Simulation summary

According to r²SCAN ΔSCF on r²SCAN+rVV10 geometries, an N atom (in C10H24N3W; bonded to C and W, and to Hf of the surface) of the adsorbed product of the step O-H* + W(NtBu)2(NMe2)2 → O-W(NtBu)2(NMe2)* + HNMe2 on hydroxylated monoclinic HfO2 (-111) facet with 2.3 terminal OH and 2.3 μ-OH groups per nm² (adsorbed at a surface density of 0.76 × 10¹⁴ per cm²) (remark: its lab check passed, but had no case like this; the product may have lower forms) has a binding energy E_b of the nitrogen 1s level with respect to the vacuum level of the surface without adsorbates (calibrated to one measured line) of 401.85 eV.

At the r²SCAN level, indium monoarsenide (F-43m, #216) (under hydrostatic tension) shows an effective elastic constant of the slowest sound wave at a mean linear strain of 12% of 13.2 GPa.

According to one-shot HSE06 on r²SCAN+rVV10 orbitals and geometries, a free-standing (001) film of 10 cation layers cut from rutile (P42/mnm) GeO2 (2×2 cell, with 4 HF taken up on each face per 78 Å² cell) (remark: this method missed its lab check; sensitive to the arrangement of H; the k-mesh can miss a band edge) has an ionization energy (IE) from the bulk VBM to the mean vacuum level of the two faces of 8.59 eV.

According to LC-ωPBE-D3(BJ)/SMD//B3LYP-D4, the aqueous cleavage of the Si-O bond of Si(OH)3-OSO2OH (a cluster model of SiO2 in sulfuric acid) by H3PO4 with H3O⁺ (3 extra explicit H2O, [preassociated etchant] = 1 M, associative alternative to the lowest-energy path found) (remark: this method missed its lab check) has an activation free energy at 25 °C (largest rise from the reactants or any earlier minimum) of 45.7 kJ/mol.

At the r²SCAN molecular dynamics level, the recoil ejection of GeH from the surface of Si0.5Ge0.5(100) with each dimer's Si capped by OH and its Ge by H, in an anti-aligned (alternating-side) pattern along the row (1.22 nm² cell, 0 K, one simulation of a 8.597 eV kick along the outward normal to the whole GeH unit, which is anchored by 3 Ge-Si bonds and whose Ge sits 2.14 Å below the top atom) shows a change in potential energy ΔU at t = 149.59 fs of 6.71 eV and a change in potential energy ΔU at t = 193.55 fs of 6.80 eV.

At the HSE level, O-site N near the a-Al2O3/a-InGaZnO4 interface (1.4 Å into the amorphous Al2O3 from interface 2, at a site bonded to 3 Al, Fermi level at the VBM of amorphous InGaZnO4, against N2 molecules and O2 molecules) (remark: one site in one model; not converged with the cell's size; not checked against measurements) shows a formation energy, charge state +2 of 3.41 eV.

According to ωB97X-D3(BJ), the reactant complex of the gas-phase abstraction Ni(acac)2 + NH2 → Ni(CH3C(O)CHC(CH2)O)(acac) + NH3 (quartet; acac: acetylacetonate) (remark: a ground state's spin is unsure) has a ΔS(298 K, 1 bar) relative to separated reactants of -144.6 J/(mol K).

According to GGA-PBEsol, an isolated Na adatom on the bare AlN(10-10) surface (remark: the same calculation in r2SCAN+rVV10 missed its lab check on metal adatoms) has an adatom adsorption energy E_ads (gas-phase atom as zero, negative if bound) of -1.353 eV.

According to r²SCAN, MoSi2 (P6222) (C40 structure, in shear on (11-21) along [1-100], other stresses relaxed) (remark: treated as a metal, though r2SCAN gives it a small gap) has a stored elastic energy under 21% shear deformation of 266.4 meV/atom, a stored elastic energy under 22.8% shear deformation of 299.8 meV/atom and a stored elastic energy under 24.5% shear deformation of 331.2 meV/atom.

At the r²SCAN level, an O atom (bonded to 1 In, 2 Ga and 1 Zn; 3.69 Å from the defect) at an O vacancy holding two H (charge +2; as one H on metal and a hydroxyl; the missing O was bonded to 2 In and 1 Ga; nearest metals Ga at 1.8 Å, In at 2.1 Å, In at 2.5 Å, Ga at 2.9 Å and Zn at 3.1 Å) in amorphous phase of In-Ga-Zn-O with 2:3:1 cation stoichiometry (remark: not checked against measurements; a learned potential made the glass; without the cell's charged background, about 0.2 eV higher per unit of positive charge; with the core hole its sign may differ) shows an initial-state O 1s binding energy relative to the average for oxygen in the defect-free film of 0.03 eV and an initial-state chemical shift of the O 1s XPS binding energy from the same atom's defect-free value of 0.06 eV.

At the r²SCAN molecular dynamics level, the recoil ejection of MoF from the surface of monolayer of MoS2, then modified (S replaced by F: 2.9 per nm²) (kick along the outward normal to the group MoF as a whole with ligands that it shared with its neighbours, which has 3 Mo-S, 2 Mo-F and 1 F-Mo bonds to the surface and whose Mo lies 1.51 Å below the highest atom, 1.40 nm² cell at 0 K, one trajectory after a recoil of 11.29 eV) shows a change in potential energy ΔU at t = 133.88 fs of 7.09 eV, a change in potential energy ΔU at t = 164.79 fs of 7.03 eV, a change in potential energy ΔU at t = 193.4 fs of 6.90 eV, a change in potential energy ΔU at t = 231.2 fs of 7.20 eV and a change in potential energy ΔU at t = 267.16 fs of 7.90 eV.

According to r²SCAN, N substituting for As adjacent to an As monovacancy (NAs–VAs) in gallium monoarsenide (in the q = +3 charge state) (remark: such values missed their lab check, which had only other elements; one k-point can split like atoms by about 0.3 eV) has a Ga 2p binding energy shift relative to defect-free bulk in the initial-state approximation (single atom 1.6 Å from the defect centre) of 1.60 eV, a Ga 2p binding-energy shift from the defect-free crystal in the initial-state approximation (average of 2 atoms 2.9 Å from the defect center) of 1.13 eV, a Ga 2p binding-energy shift from the defect-free crystal in the initial-state approximation (average of 2 atoms 3.6 Å from the defect center) of 1.22 eV, a Ga 2p binding energy shift relative to defect-free bulk in the initial-state approximation (single atom 4.0 Å from the defect centre) of 0.92 eV and a Ga 2p binding energy shift relative to defect-free bulk in the initial-state approximation (single atom 4.8 Å from the defect centre) of 1.20 eV.

According to r²SCAN+rVV10, NH2 adsorbed on unpassivated 4H-SiC(11-20) (molecular adsorption, coverage 0.93 nm⁻²) has a shortest bond from adsorbate N to surface Si of 1.71 Å and a largest adsorption-induced change in N-H bond length of -0.014 Å.

According to r²SCAN+rVV10//rev-vdW-DF2, cyclo[C(O)CCHCHCHCCHCH]* on Rh(100) (remark: the same calculation in rev-vdW-DF2 missed its lab check) has an E_form (ref. H2O(g), CH4(g), H2(g)) of 8.99 eV.

According to binary-encounter-Bethe (BEB) theory on G0W0 levels//ωB97X-D3(BJ), gaseous TeCl (name: tellurium monochloride) (remark: not checked against measurements) has a total ionisation cross section σ_ion for 10 eV electrons of 0.393 Å², a total ionisation cross section σ_ion for 12 eV electrons of 1.15 Å², a total ionisation cross section σ_ion for 15 eV electrons of 2.69 Å², a total ionisation cross section σ_ion for 20 eV electrons of 4.92 Å², a total ionisation cross section σ_ion for 30 eV electrons of 7.54 Å² and a total ionisation cross section σ_ion for 50 eV electrons of 9.03 Å².

At the transition-state theory on r²SCAN+rVV10 level, a single Sb adatom on bare GaN(10-10) (remark: this method missed its lab check on barriers; the search for paths was incomplete; a saddle lies slightly off the traced path; assumes that the spin changes freely along the path) shows a per-path rate constant for hopping in the lowest-barrier direction at 25 °C of 0.00099 s⁻¹, a per-path rate constant for hopping in the lowest-barrier direction at 100 °C of 1.2 s⁻¹, a per-path rate constant for hopping in the lowest-barrier direction at 250 °C of 4200 s⁻¹ and a per-path rate constant for hopping in the lowest-barrier direction at 400 °C of 380000 s⁻¹.